Calculated properties

Calculations on niobium trialuminide (NbAl$_{3}$) (No. 123) with DFT-r2SCAN yield a bulk modulus of 115 GPa. With PET-MAD-S 1.6 (machine-learned potential), we obtain for Cu$_{2}$ZnSiS$_{2}$Te$_{2}$ (No. 5) a bulk modulus of 66 GPa.